Q: What does DFT-r2SCAN give for CdHg5Te6 (P1)?
A: The hole mass (harmonic mean over directions) is 0.583 m_e.

Q: What does revPBE give for tetragonal HfGeO₄ (No. 115) (remark: doubtful)?
A: The hole mass (harmonic mean over directions) is 1.676 m_e.

Task: estimate the PW91 result for HgZn3S4 (P3m1) (+1.5% biaxial strain in the (0001) plane, other dimensions held).
Answer: hole mass (harmonic mean over directions) 0.379 m_e

Q: What does DFT-PBEsol give for trigonal Ag₂LiCl₂Br (No. 156) (biaxially strained by -1.5% in the (0001) plane)?
A: The hole mass (harmonic mean over directions) is 0.727 m_e, the energy relative to the unstrained cell is 1.218 meV/atom and the mean in-plane stress, positive in tension is -0.593 GPa.

Task: estimate the DFT-r2SCAN result for orthorhombic LuYAl₂O₆ (No. 44) (remark: doubtful).
Answer: hole mass (harmonic mean over directions) 1.053 m_e

Q: What does DFT-PBEsol give for orthorhombic Pb₂CdWO₆ (No. 44) (remark: doubtful)?
A: The hole mass (harmonic mean over directions) is 1.452 m_e.

Task: estimate the revPBE result for MgCd2HgS4 (P3m1).
Answer: hole mass (harmonic mean over directions) 0.336 m_e

Task: estimate the DFT-PBE result for monoclinic ordered Ge₀.₅Si₀.₅O₂ (No. 4) (biaxially strained by -1.5% in the (001) plane) (remark: doubtful).
Answer: hole mass (harmonic mean over directions) 2.829 m_e

Task: estimate the GLLB-SC result for ZnCd2WN4 (Pc) (+1.5% biaxial strain in the (001) plane, other dimensions held).
Answer: hole mass (harmonic mean over directions) 1.425 m_e

Task: estimate the optB88-vdW result for alpha-PbO2-type SnO2 (Pbcn) (remark: doubtful).
Answer: hole mass (harmonic mean over directions) 2.305 m_e

Task: estimate the r2SCAN+rVV10 result for anhydrite II (CaSO₄) (remark: doubtful).
Answer: hole mass (harmonic mean over directions) 3.533 m_e

Task: estimate the PBE+D3 result for K3Na3Cu6As4 (Cm) (-2.25% biaxial strain in the (001) plane, other dimensions held).
Answer: hole mass (harmonic mean over directions) 0.384 m_e